Computed values

[rev-vdW-DF2] reaction Mo((CH3)3CN)2(N(CH3)2)2* → Mo((CH3)3CN)2(CH3NCH2)(N(CH3)2)* + H* on Mo(321) precovered with 3.0 N(CH3)2 per nm², surface cell area 1.67 nm² (remark: further bonds break past the saddle): r(C···H) of the scissile bond in the transition structure = 1.48 angstrom, absolute value of the transition-state imaginary frequency, frozen slab = 977 1/cm, net adsorbate charge at the transition state from Bader analysis = -2.08 e, ΔE_ZPE‡ for the forward reaction = -0.19 eV
[rev-vdW-DF2] elementary reaction cyclo[CH2CH2CH2CH2CH2]_ads → cyclo[CH2CH2CH2CH2CH]_ads + H_ads over Al-terminated D023-type ZrAl3(110): r(C···H) of the scissile bond in the transition structure = 1.57 angstrom, absolute value of the transition-state imaginary frequency, frozen slab = 1149 1/cm, net adsorbate charge at the transition state from Bader analysis = -0.92 e, ΔE_ZPE‡ for the forward reaction = -0.17 eV